Calculated properties

* tetragonal Co-Ga compound CoGa2 (P4/mmm): DFT (PBEsol) formation energy per atom -0.28 eV/atom
* Be2Zn3S4Se (R3m), +2.4% uniaxial strain along [11-20]: DFT (r2SCAN) directional harmonic mean hole mass ⟨1/mh*⟩⁻¹ 0.529 m_0
* monoclinic Na2CrFeF6 (sodium chromium iron fluoride) (C2/m), -2% biaxial strain in the (001) plane: CHGNet 0.3.0 (machine-learned potential) cell volume per atom 12.1 A^3/atom
* LiPbH3 (Pm-3m): DFT-LDA polycrystalline Poisson's ratio ν (Hill average) 0.316, longitudinal sound velocity vl (polycrystalline) 3.343 km/s, transverse acoustic velocity vT in polycrystalline form 1.732 km/s, Debye temperature (elastic) 267.6 K
* trigonal Sc2AlN3 (scandium aluminum nitride) (P-3m1), -1% uniaxial strain along [11-20]: DFT (r2SCAN) cell volume per atom 10.3 A^3/atom
* Mg2CuGe (F-43m): DFT (r2SCAN) electronic DOS in a window of about ±0.2 eV centered on the Fermi energy 0.404 states/eV per atom, average electron speed at the Fermi level 9.437 10⁵ m/s
* Al4P3As (R3m), +3% shear strain between [0001] and [11-20]: DFT (r2SCAN) electron band mass 0.33 m_0
* monoclinic ordered Si0.5Ge2.5N4 (Pm), +1.6% biaxial strain in the (001) plane: DFT (PBEsol) cell volume per atom 12.4 A^3/atom